| Compound | Case | Functional | Remark | Energy per unit area to cleave the NiSi₂ just behind its interfacial layer [J/m^2] |
|---|---|---|---|---|
| coincidence interface of Si-terminated NiSi2(111) with O-terminated α-quartz SiO2(0001) | matched at 7:4 surface cells, rotated by 19.1°, SiO2 strained by 2.4% and 2.4% | r2SCAN meta-GGA | not checked against measurements; an idealized interface; a lower structure may exist; the partner has distorted; the bare oxygen-rich face may have a lower form | 2.64 |